tetragonal NbZnGa2 (P4/mmm) was studied in r2SCAN meta-GGA, where its unscreened intraband plasma energy equals 6.06 eV, its lowest bulk plasmon energy equals 15.82 eV, its fraction of incident sunlight absorbed by an opaque specimen equals 43 %, its visible light transmittance of a 10 nm film equals 31 %, its width of the hyperbolic region equals 0.00 eV and its mean ε2 over 800–2500 nm (interband only, no Drude term) equals 22.
orthorhombic Mg2ZrIn3 (Cmmm) was studied in r2SCAN meta-GGA, where its unscreened intraband plasma energy equals 4.03 eV, its minimum unscreened ħω_p over polarizations equals 3.60 eV, its lowest bulk plasmon energy equals 12.64 eV, its fraction of incident sunlight absorbed by an opaque specimen equals 40 %, its visible light transmittance of a 10 nm film equals 14 % and its width of the hyperbolic region equals 0.00 eV.